First-principles data

Q: What does r²SCAN give for rhombohedral VRuCoSi3 (space group R3m, no. 160) (at 12 GPa)?
A: The N(E) within ~0.2 eV of EF is 0.582 states/eV per atom.

Q: What does AM05 give for monoclinic SrCa4CdS6 (space group C2/m, no. 12)?
A: The theoretical direct band gap is 2.544 eV.